Simulation summary

Calculations on MgLa2HfO6 [C2/m, #12] with r2SCAN+D3(BJ)-ATM yield a low-frequency dielectric constant of 31.